DFT results

According to GGA-PBEsol, diffusion of the pair of substitutional W and a vacancy on Si sites along the (211) twin boundary in C11b MoSi2 (remark: not checked against measurements; may be too low, as the bulk's cell is small) has a segregation energy relative to the same defect in bulk MoSi2 (negative = favourable) of -2.60 eV.